We ran DFT (r2SCAN) on Na<sub>8</sub>Pd<sub>3</sub>As (R-3m) and found that its energy of formation is -0.2 eV per atom.
When Zr6RuSb2 (P-62m) is calculated with DFT (r2SCAN), the energy of formation is -0.7 eV per atom.
When TlIF6 (R-3) is calculated with r2SCAN+rVV10, the energy of formation is -1.8 eV per atom.
When WOBrCl (C2/m) is calculated with r2SCAN+rVV10, the energy of formation is -1.4 eV per atom.
We ran DFT (r2SCAN) on LiZn2BO4 (Pnma) and found that its energy of formation is -2.1 eV per atom.
We ran r2SCAN+rVV10 on NaIO3·H2O (P1) and found that its energy of formation is -1.0 eV per atom. Experimentally, NaIO3(H2O) (phase not stated) has a formation enthalpy of -186.3 kcal/mol (298 K).
When Pt<sub>3</sub>PbP (P4mm) is calculated with DFT (r2SCAN), the energy of formation is -0.4 eV per atom.
When Li7CaGe2 (R-3m) is calculated with DFT (r2SCAN), the energy of formation is -0.3 eV per atom.
We ran DFT (r2SCAN) on BaHgIn<sub>2</sub>P<sub>2</sub> (R-3m) and found that its energy of formation is -0.6 eV per atom.
When KTlF2 (R-3m) is calculated with DFT (r2SCAN), the energy of formation is -2.4 eV per atom.
When Ba<sub>2</sub>PdTl (Amm2) is calculated with DFT (r2SCAN), the energy of formation is -0.5 eV per atom.
We ran DFT (r2SCAN) on ScBr<sub>2</sub>O<sub>4</sub>(ClO<sub>2</sub>) (C2) and found that its energy of formation is -0.7 eV per atom.
When LaNiSi (I4<sub>1</sub>md) is calculated with DFT (r2SCAN), the energy of formation is -0.7 eV per atom.
We ran DFT (r2SCAN) on DyRh3B2 (dysprosium rhodium boride) (P6/mmm) and found that its energy of formation is -0.8 eV per atom.
When BiNi<sub>3</sub>S<sub>2</sub> (I4/mmm) is calculated with DFT (r2SCAN), the energy of formation is -0.2 eV per atom.
We ran DFT (r2SCAN) on C15 LaOs<sub>2</sub> (Fd-3m) and found that its energy of formation is 0.0 eV per atom.